{"compound": "Y2Te4O11", "space_group": "C2/c, monoclinic", "method": "r2SCANh", "remark": "without LO-TO splitting", "highest phonon wavenumber at q = 0 (without LO–TO splitting) [cm⁻¹]": 808}
{"compound": "TiBi2H", "space_group": "R3m, rhombohedral", "method": "r2SCAN", "average volume per atom [Å^3/atom]": 21.2}
{"compound": "NaSb3O4Br2", "space_group": "Amm2, orthorhombic", "method": "phonons at Γ and the response to a field (r2SCAN+rVV10)", "static dielectric constant εs (AMSET input)": 28.9, "effective polar-mode energy Epo [meV]": 37}
{"compound": "Li4La3Sb4", "space_group": "Immm, orthorhombic", "method": "r2SCAN+rVV10", "average volume per atom [Å^3/atom]": 25.4}
{"compound": "SiO2", "space_group": "I-42d", "method": "HSE06", "calculated energy gap [eV]": 7.88, "measured": "SiO2 (quartz, P3121): band gap = 9.0 eV (approximate)"}
{"compound": "PrFeGe3", "space_group": "I4mm", "method": "r2SCAN", "G [GPa]": 51, "E-modulus [GPa]": 127}
{"compound": "CsCeCuS3", "space_group": "Cmcm", "system": "temperature: 300", "method": "HSE06", "highest principal lattice thermal conductivity at 300 K from the Peierls–Boltzmann equation with the HSE06 hybrid functional [W/(m K)]": 2.59, "mean phonon thermal conductivity κph at 300 K for isotopically pure material (Boltzmann transport, HSE06) [W/(m K)]": 1.71, "four-phonon scattering fraction for heat-carrying phonons at 300 K (BTE, HSE06) [%]": 17.8, "HSE06 BTE mean free path Λ50 at 50% thermal conductivity accumulation at 300 K [nm]": 11.6, "a-axis lattice thermal conductivity at 300 K (BTE, HSE06) [W/(m K)]": 2.59, "HSE06-BTE κl ∥ b at 300 K [W/(m K)]": 0.68}
{"compound": "Sc2NiGaSi5", "space_group": "Amm2, orthorhombic", "method": "linear response in r2SCAN", "electron-phonon coupling strength": 0.52}
{"compound": "Cs4V2O7", "space_group": "C2/m, monoclinic", "method": "r2SCAN+U", "density [g/cc]": 4.36, "energy relative to competing phases [meV/atom]": -14}
{"compound": "Ta11Al4", "space_group": "P2/m, monoclinic", "method": "r2SCAN", "bulk elastic modulus [GPa]": 185}
{"compound": "CdIn4As4Se", "space_group": "R3m, rhombohedral", "method": "r2SCAN", "density [g/cc]": 5.52, "energy relative to competing phases [meV/atom]": 9, "cohesive energy of the solid [eV atom⁻¹]": 2.92}
{"compound": "Zn3SeS2", "space_group": "Fdd2, orthorhombic", "method": "r2SCAN+rVV10", "r2SCAN BTE mean free path Λ50 at 50% thermal conductivity accumulation at 300 K [nm]": 309.1, "r2SCAN-BTE orientationally averaged lattice thermal conductivity at 300 K in the isotopically pure limit [W/(m K)]": 16.78, "relative weight of four-phonon processes in the scattering of heat-conducting phonons at 300 K (r2SCAN Boltzmann transport) [%]": 15.9}